Computed values

1. wurtzite gallium(III) nitride, pair made of Fe at the Ga position and B at the Ga position (Fe_Ga–B_Ga), charge -1, spin 2, about C1 symmetry, nucleus: Ga with 4 N at 1.91 to 1.97 Å, 3.23 Å from the atom with the most spin, mean of 2 alike: hybrid DFT (HSE06) (remark: the isotropic part lacks core polarization) smallest-magnitude principal value of the ⁶⁹Ga hyperfine tensor 6.45 MHz, gallium-69 hyperfine parameter along the principal axis of second-strongest coupling 7.34 MHz, largest-magnitude principal value of the ⁶⁹Ga hyperfine tensor 8.89 MHz